DFT results

Calculations on neutral Mg on the Co site (site 2 of 3) in Co9Mg2Ca (R-3m) (36-atom cell, from the pure elements) with DFT-r2SCAN yield a formation energy E_f of 0.8 eV.
Calculations on neutral Sb on the Sr site in Sr4Sb3 (I-43d) (28-atom cell, Sr-rich) with LAK (remark: doubtful: it includes the strain energy of another functional's geometry) yield a formation energy E_f of 4.1 eV.
Calculations on the (100) surface of orthorhombic LaYO3 (Pnma) (6.0 Å film) with DFT-PBEsol yield a CBM depth below vacuum of 2.1 eV.
Calculations on a 2D sheet of Sn3ZrS7Se (Pm) (1 layer) with GW (G0W0 from PBE) yield a theoretical smallest valence-to-conduction band gap at the same k-point of 2.268 eV.